HSE06 on r2SCAN geometries predicts that an O atom (bonded to 3 In and 1 Zn; 3.80 Å from the defect) at interstitial H (charge +1; as a hydroxyl; nearest metals In at 2.6 Å, In at 2.7 Å, In at 2.9 Å, In at 3.0 Å and In at 3.2 Å) in amorphous ternary oxide containing indium and zinc in a mole ratio of 5 to 1 (remark: such values missed their lab check; a learned potential made the glass) has a ¹⁷O quadrupole coupling C_Q (eQV_zz/h) of -2.28 MHz.
r2SCAN+rVV10 gives wurtzite Zn0.67Mg0.33O with Ga on 12.5% of the cation sites and compensating vacancies on 6.25% of the cation sites (stress-free, one quasi-random Zn23Mg16Ga6O48 cell) a mean atomic charge of Zn from Bader analysis of 1.28 e, a mean atomic charge of Mg from Bader analysis of 1.74 e, a mean atomic charge of Ga from Bader analysis of 1.92 e and a mean atomic charge of O from Bader analysis of -1.43 e.
B2GP-PLYP-D3(BJ)//ωB97X-D3(BJ) gives the TaF(NH2)⁺ + F + 2e⁻ channel in electron ionization of gaseous TaF2(NH2) (remark: not checked against measurements; a ground state's spin is unsure) a thermochemical threshold Eth(0 K) of 13.79 eV.
RPBE predicts that nickel monosilicide (NiSi) in Pnma (MnP-type structure, axes b < a < c, in tension along [001], other stresses relaxed) (remark: not well converged with the k-mesh, so an early peak may not be real) has a true stress at 14.4% tensile strain of 13.3 GPa, a true stress at 15% tensile strain of 13.3 GPa, a true stress at 15.6% tensile strain of 13.1 GPa, a true stress at 16.2% tensile strain of 12.8 GPa and a true stress at 17.5% tensile strain of 10.3 GPa.